Crystal	System	Theory	Remark	Be 1s initial-state CLS vs. defect-free bulk [eV]	Final-state contribution to the Be 1s core-level shift relative to the perfect crystal [eV]
bromellite (beryllia)	vacancy–fluorine complex (Vac_Be–F_O), charge -1, atom: Be with 3 O at 1.60 to 1.63 Å and 1 F at 1.68 Å, 1.7 Å from the defect	r²SCAN ΔSCF	such values missed their lab check, which had only other elements; functionals differ on Be's initial-state shifts	0.11	0.16